We ran HSE06 on r2SCAN+rVV10 geometries on tetragonal (P42/nmc) Hf0.5Zr0.5O2 with La on 12.5% of the cation sites and compensating vacancies on 3.12% of the O sites (clamped to the polar phase's (111) plane at 0% biaxial strain, in its own lowest orientation, one quasi-random Hf14Zr14La4O62 cell) (remark: not checked against measurements; the tetragonal cell is distorted, and is tetragonal only on average) and found that its highest occupied level relative to that of the polar Pca2_1 film, aligned at the anions is -0.04 eV and its CBM relative to the polar Pca21 film's CBM, anion-aligned is 0.16 eV.
When CH<sub>2</sub>CH<sub>2</sub>OH(ads) on PF<sub>3</sub>-precovered Ru(0001) with a PF<sub>3</sub> areal density of 2.9 × 10^14 cm⁻² (simulation cell of 1.02 nm² in the surface plane) is calculated with rev-vdW-DF2, the minimum bond length from adsorbed-species carbon to surface ruthenium is 2.17 Å, the minimum bond length from adsorbed-species hydrogen to surface ruthenium is 2.01 Å, the minimum bond length from adsorbed-species oxygen to surface ruthenium is 2.22 Å, the length of the longest C-H bond within the adsorbed species is 1.15 Å, the length of the C–C bond in the adsorbed state is 1.52 Å and the adsorbate C–O bond length is 1.46 Å.